Computed values

CdCoO2 (space group #166) / DFT-r2SCAN / calculated density: 7.51 g/cm³ / atomisation energy per atom: 3.97 eV per atom / N(EF): 0.026 per eV per atom
Sn12Ta5Se22 (space group P1) / r2SCAN+rVV10 / calculated density: 6.97 g/cm³ / energy above the convex hull of competing phases: 13 meV/atom / atomisation energy per atom: 4.30 eV per atom / N(EF): 0.26 per eV per atom
YSi2 (space group P42/mmc) / DFT-r2SCAN / calculated density: 4.19 g/cm³ / energy above the convex hull of competing phases: 91 meV/atom / atomisation energy per atom: 5.04 eV per atom / N(EF): 0.52 per eV per atom [measured: YSi2 (α): density 4.52 g/cm³ (X-ray)]
alpha-NaAlO2 / DFT-r2SCAN / calculated density: 3.63 g/cm³ / energy above the convex hull of competing phases: 28 meV/atom / atomisation energy per atom: 5.37 eV per atom [measured: density 3.61 g/cm³ (α-NaFeO2 type, high-pressure form, synthesised at 110 kbar and 900 C)]
Ba13Ta16O48 (space group #123) / DFT-r2SCAN / calculated density: 8.47 g/cm³ / energy above the convex hull of competing phases: 25 meV/atom / atomisation energy per atom: 6.96 eV per atom / N(EF): 0.20 per eV per atom
Rh3Pt4As4P10 (space group #14) / DFT-r2SCAN / calculated density: 8.35 g/cm³ / energy above the convex hull of competing phases: 51 meV/atom / atomisation energy per atom: 4.68 eV per atom / N(EF): 0.23 per eV per atom
Zr3(CN2)N3 (space group #160) / DFT-r2SCAN / calculated density: 5.23 g/cm³ / energy above the convex hull of competing phases: 179 meV/atom / atomisation energy per atom: 6.67 eV per atom / N(EF): 0.10 per eV per atom
Zn2Ni(BF4)2F6 (space group R-3) / r2SCAN+rVV10 / calculated density: 3.74 g/cm³ / energy above the convex hull of competing phases: 1 meV/atom / atomisation energy per atom: 4.34 eV per atom
Ba3Ta6Si4O26 (space group #189) / BEEF-vdW / calculated density: 5.97 g/cm³ / energy above the convex hull of competing phases: -18 meV/atom
InAl2As3 (space group #9) / r2SCAN+rVV10 / calculated density: 4.48 g/cm³ / energy above the convex hull of competing phases: 3 meV/atom / atomisation energy per atom: 3.74 eV per atom
CdTe2 (space group #205) / r2SCAN+rVV10 / calculated density: 6.62 g/cm³ / energy above the convex hull of competing phases: 39 meV/atom / atomisation energy per atom: 2.42 eV per atom
PbGd8O13 (space group #12) / DFT-r2SCAN / calculated density: 8.51 g/cm³ / energy above the convex hull of competing phases: 42 meV/atom / atomisation energy per atom: 6.72 eV per atom